| Formula | Symmetry | Method | Electronic contribution to the relative permittivity at the HSE06 level |
|---|---|---|---|
| pyrochlore AlF3 | - | HSE06, on the structure from r2SCAN+rVV10 | 1.68 |
| CsNb2O5(OH) | Cc | HSE06, on the structure from r2SCAN | 3.92 |
| MgCd(SCN)4 | Pc | HSE06, on the structure from r2SCAN | 2.63 |
| CaSiF6 | R-3 | HSE06, on the structure from r2SCAN+rVV10 | 1.92 |